Computed values

With DFT-PBEsol, we obtain for GaIn2P2Sb in I-4m2 (at 2 GPa) a lowest Γ-point phonon frequency excluding acoustic modes (imaginary reported as negative) of 34.10 cm-1, a lattice thermal conductivity (κ_xx + κ_yy + κ_zz)/3 at 300 K of 8.730 W/mK, an in-plane (⊥ c) lattice thermal conductivity at 300 K of 10.58 W/mK and an orientation-averaged phonon thermal conductivity at 300 K for isotopically pure material of 8.808 W/mK.
With DFT-PBEsol, we obtain for Al2PSb in R3m (+2.25% uniaxial strain along [0001]) a lowest Γ-point phonon frequency excluding acoustic modes (imaginary reported as negative) of 43.35 cm-1.